Computed values

| Crystal | Method | Theoretical band gap Eg of the bottom layer [eV] | Theoretical band gap Eg of the top layer [eV] |
|---|---|---|---|
| HfS₂/Cu₂WS₄ vdW heterojunction | HSE06 with r²SCAN's spin-orbit shift | 2.485 | 2.007 |